First-principles data

the reaction CCHCHCHCCHO* → CCCHCHCCHO* + H* on Mo(111)
functional: harmonic transition-state theory on RPBE//rev-vdW-DF2
log10 of the forward rate constant in s⁻¹ (200 °C): 10.9
log10 of the forward rate constant in s⁻¹ (300 °C): 11.2
log10 of the forward rate constant in s⁻¹ (400 °C): 11.5
log10 of the backward rate constant in s⁻¹ (300 °C, per site at unit coverages): 5.2

ZrSi [Cmcm], silicon on the zirconium site
functional: r2SCAN
relaxation volume (96-site supercell): 1.0 Å³
Bader charge of the antisite Si atom: -0.29 e